Simulation summary

Rb3ScNp2Te6 (space group C2/m) was studied in r²SCAN+rVV10, where its ΔE_f equals -1.44 eV atom⁻¹.

YMg4Cu (space group Pmma) was studied in r²SCAN, where its ε″ (interband, 3 eV) equals 7.5 and its ε″ (interband, 5 eV) equals 3.6.

AgGaCr2O8 (space group P-3) was studied in r²SCAN, where its V/N equals 13.4 Å3/atom.

Sc8Ru2Al (space group Imm2) was studied in r²SCAN, where its elastic modulus c55 equals 34.3 GPa and its elastic modulus c66 equals 41.7 GPa.

Within r²SCAN, SrPtIn3 (space group I4mm) is found to have an ω_p of 5.37 eV, a root-mean-square Fermi velocity of 8.14 ×10⁵ m/s, an electrical resistivity times electron MFP of 14.5 ×10⁻¹⁶ Ω m², a minimum unscreened plasma frequency of 5.15 eV, a largest principal value of ω_p of 5.47 eV and a product of bulk resistivity and mean free path (ρ_0λ) along the optimal axis of 13.3 ×10⁻¹⁶ Ω m².

Mn2NbO3(PO4) (space group Cm) was studied in r²SCAN+U, where its shortest P–O bond length equals 1.53 angstrom, its shortest Nb–O bond length equals 1.84 angstrom and its shortest Mn–O bond length equals 2.04 angstrom.

Within r²SCAN, Ta6Mo5Sn (space group Immm) is found to have a L* (CIELAB colour) of 79, an a* (CIELAB colour) of 1, a b* value of 2 and a C* (CIELAB color) of 3.

Within r²SCAN, NaHoS2 (space group R-3m) is found to have an electric field gradient V_zz at Na of -0.159 ×10²¹ V/m², an asymmetry parameter of the electric field gradient at Na of 0.00, a magnitude of e²qQ/h at the Na site of 0.401 MHz, a highest NQR transition frequency for Na of 0.200 MHz, an electric field gradient V_zz at S of -0.04 ×10²¹ V/m² and an asymmetry parameter of the electric field gradient at S of 0.00.

Nb3Se2S4 (space group P3m1) was studied in r²SCAN+rVV10, where its Nb 4d projected DOS at the Fermi level (states/eV per Nb atom) equals 0.89, its Se 4p projected DOS at the Fermi level (states/eV per Se atom) equals 0.078 and its S 3p projected DOS at the Fermi level (states/eV per S atom) equals 0.14.

CsNiPdF5 (space group Imma) was studied in r²SCAN+U shifted to the HSE06 gap, where its long-wavelength limit of the optical refractive index n_∞ equals 1.64, its high-frequency dielectric constant equals 2.69, its 589 nm refractive index equals 1.66, its optical anisotropy Δn in the long-wavelength limit equals 0.048, its optical birefringence at 589 nm equals 0.056 and its ν_d equals 34.

Pr2Ta2O7Cl2 (space group C2/m) was studied in r²SCAN shifted to the HSE06 gap (remark: 4f levels left out), where its direct absorption edge (α = 1 μm⁻¹) equals 4.79 eV, its computed optical absorption onset relative to E_g equals 0.13 eV, its direct absorption edge (α = 10 μm⁻¹) equals 5.53 eV, its coefficient of direct absorption for 589 nm light equals 0.00 per μm and its ideal solar cell efficiency η (thickness L = 0.5 μm, direct absorption) equals 0.0 %.

Within r²SCAN+U, La2MgCrO6 (space group P-1) is found to have an elastic modulus c11 of 253 GPa, an elastic modulus c12 of 127 GPa, an elastic modulus c13 of 114 GPa, an elastic modulus c22 of 243 GPa, an elastic modulus c23 of 112 GPa and an elastic modulus c33 of 291 GPa.

Within r²SCAN, NiAgAu (space group P4/nmm) is found to have an unscreened intraband plasma energy of 6.64 eV, a minimum Drude plasma frequency over polarization directions of 6.48 eV, a plasmonic figure of merit −ε′/ε″ at 633 nm of 1.0, a total solar absorptance of an opaque surface of 28 %, a T_lum (film thickness 10 nm) of 32 % and a spectral width of the indefinite-permittivity range of 0.00 eV.

Within r²SCAN+U, Li2WF6 (space group P42/mnm) is found to have a V/N of 11.1 Å3/atom.

LaScRuGe2 (space group I-4m2) was studied in r²SCAN, where its ρλ figure of merit along the worst transport axis equals 26.8 ×10⁻¹⁶ Ω m².

Within r²SCAN, SrYNiSe3 (space group C2/m) is found to have a magnitude of e²qQ/h at the Ni site of 49.6 MHz and a highest NQR transition frequency for Ni of 24.9 MHz.